Within r2SCAN meta-GGA, Cl at the Σ9 (114)[1-10] symmetric tilt grain boundary in fcc Rh (substitutional (Rh replaced), solute loading 0.82 atoms per nm²) is found to have a shortest Cl-Rh contact of 2.36 angstrom, a net atomic charge of the Cl solute from Bader analysis of -0.40 e and an expansion normal to the boundary relative to the clean boundary of 0.05 angstrom.